PbGe₂Si₅ (I4̄2m) by PET-OMAD-S (machine-learned potential) -> elastic stiffness c44 49.29 GPa, Poisson's ratio (Voigt–Reuss–Hill average) 0.272, polycrystalline longitudinal sound velocity 5.173 km/s, polycrystalline shear wave velocity 2.894 km/s, elastic Debye temperature θD 339.2 K
InLu₂YMg₂ (P3m1) by HSE06 -> D(E) averaged from about 0.4 eV below to about 0.4 eV above EF 0.564 states/eV per atom, G_VRH 33.35 GPa, VRH Young's modulus 82.39 GPa, max. Γ phonon freq. (computed cell) 239.8 cm^-1, formation energy referenced to the P3̄m1 phases of Mg₂Y₃In and Mg₂Lu₃In -3.194 meV per atom, Poisson's ratio (Voigt–Reuss–Hill average) 0.235